First-principles data

Formula; Case; Functional; Remark; Result
the reaction Al(CH3)F* → Al(CH3)* + F* on Mo(321); -; rev-vdW-DF2; this method missed its lab check; activation barrier from the adsorbed reactant 0.09 eV
diamond cubic silicon; S–vacancy pair (S_Si–v_Si), charge -1, spin 1/2, about Cs symmetry, nucleus: Si with 4 Si at 2.37 to 2.43 Å, 2.43 Å from the atom with the most spin, mean of 2 alike; DD-PBE0 on HSE06 geometries; "sensitive to the k-mesh; rough, as it's sensitive to the k-mesh; the isotropic part lacks core polarization"; "isotropic ²⁹Si hyperfine coupling a -52.7 MHz; axial ²⁹Si hyperfine coupling b (A∥ = a + 2b) -5.72 MHz"
amorphous HfO₂ with 6.7 OH/nm²; "reaction O-H* + HfCp2Me2 → O-Hf(C5H5)Me2* + CpH (HfCp2Me2 = bis(cyclopentadienyl)dimethylhafnium) at a full inhibitor layer of trimethoxy(propyl)silane (bound by Si(nPr)(OMe)3 + H* → SiC5H13O2* + CH4O; 2.5 per nm²), 1.19 nm² supercell"; r²SCAN+rVV10; "not checked against measurements; from a constrained structure, not a true saddle; one patch of a glass that a learned potential made; other bonds change too"; "transition-state energy (relative to the separated reactants) 3.16 eV; activation barrier (from the adsorbed state) 3.82 eV; shift of the transition-state energy by the inhibitor (inhibited less uninhibited surface, each at its best site) 3.19 eV"
polar orthorhombic HfO₂ (space group 29) with a cation-site Te fraction of 6.25%; zero pressure, one Hf₃₀Te₂O₆₄ SQS; r²SCAN; not checked against measurements; "Hill bulk modulus 211 GPa; Hill shear modulus 112 GPa"